At the PBEsol+D3 level, Lu2Te3 (space group #166) shows an electron effective mass m* of 0.33 mₑ.

According to r2SCAN+D3(BJ), C7H11NO5 (space group #2) (-2% axial strain in the [010] direction) has a strain energy of 0.174 meV atom⁻¹ and a uniaxial stress (tension positive) of -0.337 GPa.

According to LAK, delafossite CuAlO2 (space group R-3m) (-2% uniaxial strain along [0001]) has an electron effective mass m* of 0.75 mₑ.

According to GLLB-SC, Cs2NaCoC6N6 (space group Fm-3m) has a harmonic mean of the directional hole effective masses of 5.672 mₑ.

At the GGA-PBEsol level, Ti3Te4 (space group #12) (external pressure of 4.5 GPa) shows an average volume per atom of 21.7 Å3/atom.

According to r²SCAN, SrCuO6I (space group P-31c) (-3% biaxial strain in the (0001) plane, other dimensions held) has a calculated band-gap energy of 0.00 eV.

According to r²SCAN, ZnInPTe (space group #160) has a stiffness matrix element C13 of 31.43 GPa, a stiffness matrix element C33 of 111.4 GPa, a stiffness matrix element C44 of 23.86 GPa, a Poisson's ratio (Voigt–Reuss–Hill average) of 0.287, a longitudinal sound speed in the polycrystalline material of 4.322 km s⁻¹ and a S-wave velocity of the polycrystalline material of 2.362 km s⁻¹.

At the r²SCAN level, Sc2Sn (space group #129) shows a near-Fermi-level density of states (DOS, window half-width ≈ 0.2 eV) of 0.624 states/eV per atom.